First-principles data

[WC] trigonal ScHf3C2Se2 [P3m1, trigonal] (remark: doubtful: it includes the strain energy of another functional's geometry): ΔHf = -1.26 eV atom⁻¹
[r2SCAN+SOC] tetragonal Ca5Cd4Al [P4/mmm, tetragonal]: ΔHf = -0.34 eV atom⁻¹
[MACE-MPA-0 (machine-learned potential)] tetragonal MgTi2Ga [I-4m2, tetragonal]: ΔHf = -0.11 eV atom⁻¹
[r²SCAN] orthorhombic Mn5Ga6 [Immm, orthorhombic] (remark: doubtful): ΔHf = -0.17 eV atom⁻¹
[r²SCAN] tetragonal HfWO4 [P-42_1m, tetragonal]: ΔHf = -2.81 eV atom⁻¹
[MACE-MPA-0 (machine-learned potential)] rhombohedral SrB2PbS6 [R-3, rhombohedral]: ΔHf = -0.59 eV atom⁻¹
[HSE] trigonal Hf2MoSe3Te3 [P3m1, trigonal] (remark: doubtful: it includes the strain energy of another functional's geometry): ΔHf = -0.93 eV atom⁻¹
[PET-OMAD-S (machine-learned potential)] monoclinic Cs2Te5 [C2/m, monoclinic]: ΔHf = -0.57 eV atom⁻¹
[PET-OMat-S (machine-learned potential)] tetragonal Nb4Si4BiSb3 [I4mm, tetragonal]: ΔHf = -0.35 eV atom⁻¹
[SCAN] monoclinic TiSn3S4Te4 [C2, monoclinic] (remark: doubtful: it includes the strain energy of another functional's geometry): ΔHf = -0.44 eV atom⁻¹
[GGA-PBEsol] triclinic Ag2ZnGeSe2Te2 [P1, triclinic]: ΔHf = -0.12 eV atom⁻¹
[optB88-vdW] monoclinic CuV2S6 [C2/m, monoclinic] (remark: doubtful: it includes the strain energy of another functional's geometry): ΔHf = -0.86 eV atom⁻¹